At the LAK ΔSCF on r²SCAN geometries level, the nearest metal to an H on metal at an O vacancy holding one H (charge -1; with two electrons trapped on metals) in In-Ga-Zn oxide (amorphous, 2:1:1 metal atomic ratio) (remark: not checked against measurements; a learned potential made the glass; without the cell's charged background, about 0.2 eV higher per unit of positive charge; most sites may ionize in a larger cell; some sites include a lasting rearrangement of the glass; most sites are probably less stable than at charge +1) shows a minimum Zn 2p core-level binding-energy shift over 13 Zn sites (relative to the Zn mean in the defect-free film) of -0.53 eV, a Zn 2p core-level binding energy shift relative to the Zn average in the defect-free film (maximum over 13 sites where the atom is Zn) of 0.44 eV, a relative Zn 2p binding energy (Zn mean in the defect-free film set to zero), mean across the 9 sites with 3 O + 1 H coordination of 0.08 eV and a relative Zn 2p binding energy (Zn mean in the defect-free film set to zero), mean across the 4 sites with 4 O + 1 H coordination of -0.23 eV. At the RPBE ΔSCF on r²SCAN+rVV10 geometries level, a C atom (in C3H8N; bonded to 3 H and N) of reacted Hf(NEtMe)4 (split into C9H24HfN3 (on Mo and O) and C3H8N (on Mo)) on Mo(110), with half a layer of O in threefold hollows (2×1) (coverage 0.55 per nm²) (remark: its lab check passed, but had no case like this; other products may be lower) shows a C 1s binding energy (referenced to the Fermi level, calibrated to one measured line) of 285.05 eV.